Computed values

Lu$_3$Li$_3$Se$_5$S (Cm, #8) / r2SCAN+rVV10 / harmonic mean of the directional hole effective masses 0.701 m₀ / alloy formation enthalpy from the R-3m parent compounds LiLuS$_2$ and LiLuSe$_2$ 3.478 meV atom⁻¹
CrFe2AlB4 (Pmmm), Ga substituting for Al, 1 in 4 / PET-OMat-S (machine-learned potential) / ΔE$_{sub}$ 0.82 eV
monoclinic In2SSeTe (Cm, No. 8) / HSE06+D3(BJ) / density of states within about 0.2 eV of the Fermi energy 0.211 states/eV per atom
SnRbCl$_3$ (P2$_1$/m, #11), (100)-oriented surface, 22.0 Å thick film / HSE / specific surface energy 0.09 J/m2